Crystal & Symmetry & Method & Remark & E_mix (ref. MgCN2 and ZnCN2, both R-3m) [meV/atom] \\
\hline
MgZn2C3N6 & C2/m & DFT (LDA) & doubtful: it includes the strain energy of another functional's geometry & 1.365 \\